Computed values

formula & symmetry & case & method & result \\
\hline
Cd1 Ga2 Nb1 & P4/mmm, No. 123 & - & HSE06 & lowest Γ-point phonon frequency excluding acoustic modes (imaginary reported as negative) 119.1 1/cm \\
Ba1 Te4 Tl2 & Cccm, No. 66 & - & r2SCAN & V/N 40 Å³/atom \\
ordered Ru3ZnSi1.5Ge0.5 & I4mm, No. 107 & - & r2SCAN & electronic density of states near the Fermi level (within about 0.4 eV) 0.560 states/eV per atom; highest Gamma-point phonon wavenumber of the calculated cell 369.7 1/cm \\
MnBeZn2O4 & I-42m & -0.8% uniaxial strain along [110] & HSE06 & V/N 11 Å³/atom \\